Simulation summary

Task: estimate the DFT (PBE) result for a nanosheet of Sb$_2$SeTe$_2$ (with +1.2% equibiaxial strain applied in the sheet plane).
Answer: E$_{vac}$ − E$_{CBM}$ 4.6 eV

Task: estimate the DFT (PBE) result for a Se$_{\mathrm{Te}}^{0}$ center (next to 1 Ti and 2 Zr) in a sheet of TiZrSe$_2$Te$_2$ (36-atom host supercell).
Answer: thickness d from the bottommost to the topmost atom 3.388 Å, mean outward displacement of first-shell atoms from the defect site -0.038 Å and maximum host-atom displacement Δr$_{max}$ 0.054 Å

Task: estimate the r2SCAN meta-GGA result for the (010) surface of InAl2AsBi2 (space group Cm) (4.5 Å film).
Answer: average nearest-neighbor distance ⟨d$_{NN}$⟩ 2.554 Å, slab thickness between the outermost nuclei 3.144 Å and shortest interatomic distance 2.393 Å

Q: What does DFT-LDA give for Zr$_2$CN (110) (space group P4/mmm) (film thickness 4.6 Å) (remark: doubtful: it includes the strain energy of another functional's geometry)?
A: The γ$_{surf}$ is 2.0 J/m².